Q: What does r²SCAN give for Ce(AsO4)F (Pnma, #62)?
A: The stiffness coefficient c44 is 28.6 GPa, the stiffness coefficient c55 is 49.9 GPa and the stiffness coefficient c66 is 17.5 GPa.

Task: estimate the r2SCAN+rVV10 result for tin(IV) fluoride (Cmmm, #65).
Answer: B/G 1.48, longitudinal elastic wave velocity (vl) 3.88 km/s, sound velocity vT (shear mode) 2.31 km/s, mean sound velocity vm 2.56 km/s, θ_Debye 328 K and amorphous limit of the lattice thermal conductivity 0.87 W m⁻¹ K⁻¹

Q: What does r²SCAN give for Ti4PdZn (P4/mmm, #123)?
A: The unscreened free-carrier plasma energy ħω_p is 3.61 eV, the minimum unscreened plasma energy over polarizations is 2.80 eV, the energy of the lowest plasmon mode is 14.49 eV, the localized surface plasmon resonance quality factor −ε1/ε2 at 633 nm is 0.08, the opaque-surface solar absorptance α_sol is 41 % and the visible light transmittance of a 10 nm film is 18 %.

Q: What does r²SCAN give for BaPtAu11 (C2/m, #12)?
A: The number of 5p electrons per barium atom in filled states is 6.0, the Ba 5p-band center vs. EF (occupied states) is -13.37 eV, the number of 5d electrons per platinum atom in filled states is 9.2, the Pt 5d-band center vs. EF (occupied states) is -2.76 eV, the number of 5d electrons per gold atom in filled states is 9.8 and the Au 5d-band center vs. EF (occupied states) is -4.17 eV.

Task: estimate the r2SCAN+U result for KPaVO4 (Imma, #74).
Answer: abs(m_spin) on V (SOC) 2.22 Bohr magnetons

Q: What does r²SCAN give for La8CoRh5 (I-4)?
A: The distance between the nearest lanthanum and cobalt atoms is 2.76 Å and the distance between the nearest lanthanum and rhodium atoms is 2.82 Å.

Q: What does r2SCAN+U give for Ca2YWO6 (P2_1/c, #14)?
A: The energy above the hull (EAH) is 61 meV atom⁻¹ and the ρ_calc is 5.74 g/cm³.

Q: What does r2SCAN+rVV10 give for AgSn2Te4 (R-3m)?
A: The unscreened free-carrier plasma energy ħω_p is 3.24 eV, the minimum unscreened plasma energy over polarizations is 2.32 eV, the energy of the lowest plasmon mode is 6.73 eV, the opaque-surface solar absorptance α_sol is 53 %, the visible light transmittance of a 10 nm film is 35 % and the hyperbolic bandwidth is 0.00 eV.

Task: estimate the r²SCAN result for SrY2Mg (P4mm, #99).
Answer: PDOS(EF) of strontium 4d orbitals per eV per atom of Sr 0.97 and PDOS(EF) of yttrium 4d orbitals per eV per atom of Y 0.92

Q: What does r²SCAN give for BaIn7 (P4/mmm)?
A: The unscreened free-carrier plasma energy ħω_p is 5.01 eV, the minimum unscreened plasma energy over polarizations is 2.45 eV, the energy of the lowest plasmon mode is 10.58 eV, the localized surface plasmon resonance quality factor −ε1/ε2 at 633 nm is 0.12, the opaque-surface solar absorptance α_sol is 32 % and the visible light transmittance of a 10 nm film is 15 %.

Q: What does r²SCAN give for Sr5Ag3 (I4/mcm, #140)?
A: The bulk resistivity times mean free path along the axis where the product is largest is 36.6 ×10⁻¹⁶ Ω m².

Q: What does r2SCAN+U+rVV10 give for CsCuVCl6 (C2)?
A: The ⟨μ_spin(Cu)⟩ including induced moments is 1 Bohr magnetons and the ⟨μ_spin(V)⟩ including induced moments is 2 Bohr magnetons.